Crystal; System; Method; Remark; Result
Br adsorbed on clean Si(100)-p(2×2) with tilted dimers, 13.5 atoms/nm²; reaction HBr(g) → Br(surface) + 1/2 H2(g), 1.18 nm² surface cell; RPBE//r2SCAN+rVV10; "r2SCAN+rVV10 missed its lab check on metals; a rebuilt layer, which a real surface needn't reach"; coverage-averaged reaction energy, 0 → this coverage -0.73 eV
initially bare Al(100), after adsorbing 9.4 F per nm²; reaction 1/2 F2(g) → F(surface), 1.27 nm² cell; rev-vdW-DF2//r2SCAN+rVV10; "r2SCAN+rVV10 missed its lab check; a rebuilt layer, which a real surface needn't reach"; "coverage-averaged reaction energy, 0 → this coverage -4.53 eV; mean reaction energy between 6.3 nm⁻² and this coverage -4.55 eV"
F-substituted AlN(0001) (9.0 NH₂ replaced per nm², top Al initially 75% NH₂-capped and 25% NH₃-capped); reaction NH2(surface) + HF(g) → F(surface) + NH3(g), 1.00 nm² surface cell; HSE06//r2SCAN+rVV10; "not checked against measurements; the polar slab has an unscreened field"; "coverage-averaged reaction energy, 0 → this coverage -1.43 eV; mean reaction energy between 6.0 nm⁻² and this coverage -1.12 eV"
N-covered Cu(100) at a coverage of 1.0 N atoms/nm², starting from the clean surface; reaction 1/2 N2(g) → N(surface), 1.01 nm² surface cell; r2SCAN+rVV10; this method missed its lab check; coverage-averaged reaction energy, 0 → this coverage 0.18 eV
rearranged form of bare monoclinic HfO2(001), after replacing 2.8 O per nm² by S; reaction O(surface) + H2S(g) → S(surface) + H2O(g), 1.05 nm² cell; rev-vdW-DF2//r2SCAN+rVV10; not checked against measurements; "coverage-averaged reaction energy, 0 → this coverage -0.21 eV; mean reaction energy between 0.9 nm⁻² and this coverage -0.17 eV"